First-principles data

| compound | symmetry | system | functional | result |
|---|---|---|---|---|
| Pd3Au2In8 | Cmmm, No. 65 | Au-197 Moessbauer spectrometry | DFT (r2SCAN) | Au Mössbauer ΔEQ 0.57 mm/s; electric field gradient Vzz at Au 5.31 ×10²¹ V/m²; Au-site field-gradient asymmetry parameter 0.13 |
| Y3MgIr2 | P4/mmm, No. 123 | Ir-193 Moessbauer spectrometry | DFT (r2SCAN) | Ir Mössbauer ΔEQ -0.78 mm/s; electric field gradient Vzz at Ir -5.07 ×10²¹ V/m²; Ir-site field-gradient asymmetry parameter 0.00 |
| Fe6Ni5Ir | Cmmm, No. 65 | Ir-193 Moessbauer spectrometry | DFT (r2SCAN) | Ir Mössbauer ΔEQ 0.19 mm/s |
| Y2Ni3IrGe4 | P-4m2 | 193Ir Mössbauer spectrum | DFT (r2SCAN) | Ir Mössbauer ΔEQ -1.27 mm/s; electric field gradient Vzz at Ir -8.21 ×10²¹ V/m²; Ir-site field-gradient asymmetry parameter 0.00 |
| Y2IrAuC | P4/mmm, No. 123 | Ir-193 Moessbauer spectrometry | DFT (r2SCAN) | Ir Mössbauer ΔEQ -10.52 mm/s; electric field gradient Vzz at Ir -68.2 ×10²¹ V/m²; Ir-site field-gradient asymmetry parameter 0.00 |
| NbRhIrZn | I-4m2 | 193Ir Mössbauer spectrum | DFT (r2SCAN) | Ir Mössbauer ΔEQ 1.16 mm/s; electric field gradient Vzz at Ir 7.51 ×10²¹ V/m²; Ir-site field-gradient asymmetry parameter 0.00 |
| Y3Mg3Ir2Zn | P-62m | 193Ir Mössbauer spectrum | DFT (r2SCAN) | Ir Mössbauer ΔEQ 2.31 mm/s; electric field gradient Vzz at Ir 15.0 ×10²¹ V/m²; Ir-site field-gradient asymmetry parameter 0.00 |
| NiAuIn2 | P-3m1, No. 164 | Au-197 Moessbauer spectrometry | DFT (r2SCAN) | Au Mössbauer ΔEQ -4.05 mm/s; electric field gradient Vzz at Au -38.1 ×10²¹ V/m²; Au-site field-gradient asymmetry parameter 0.00 |
| Ba2Pd4AuSn3 | P-4m2, No. 115 | Au-197 Moessbauer spectrometry | DFT (r2SCAN) | Au Mössbauer ΔEQ 1.39 mm/s; electric field gradient Vzz at Au 13.2 ×10²¹ V/m²; Au-site field-gradient asymmetry parameter 0.00 |
| Y4AuO7 | C2/m, No. 12 | Au-197 Moessbauer spectrometry | DFT (r2SCAN) | Au Mössbauer ΔEQ 5.39 mm/s; electric field gradient Vzz at Au 50.8 ×10²¹ V/m²; Au-site field-gradient asymmetry parameter 0.09 |
| Ag6AuSb | P4/mmm, No. 123 | Au-197 Moessbauer spectrometry | DFT (r2SCAN) | Au Mössbauer ΔEQ -0.70 mm/s; electric field gradient Vzz at Au -6.61 ×10²¹ V/m²; Au-site field-gradient asymmetry parameter 0.00 |
| Ca2Ir2Ge2B | C2/m | 193Ir Mössbauer spectrum | DFT (r2SCAN) | Ir Mössbauer ΔEQ 0.80 mm/s; electric field gradient Vzz at Ir 4.93 ×10²¹ V/m²; Ir-site field-gradient asymmetry parameter 0.55 |